{"formula": "chromatite (calcium chromate)", "xc": "PBE", "remark": "doubtful", "reciprocal of the direction-averaged inverse hole effective mass [m_0]": 4.939}